{"formula": "LuAuO", "sg": "P4/nmm", "xc": "GGA-PBEsol", "elastic stiffness constant C44 [GPa]": 19.37, "ν_VRH": 0.351, "longitudinal wave velocity of the polycrystalline aggregate [km/s]": 3.370, "polycrystalline shear wave velocity [km/s]": 1.616, "Debye temperature (elastic) [K]": 212.7}
{"formula": "Au3TaTe4", "sg": "P-43m, No. 215", "xc": "LDA", "elastic stiffness constant C44 [GPa]": 17.14, "ν_VRH": 0.267, "longitudinal wave velocity of the polycrystalline aggregate [km/s]": 2.510, "polycrystalline shear wave velocity [km/s]": 1.414, "Debye temperature (elastic) [K]": 153.0}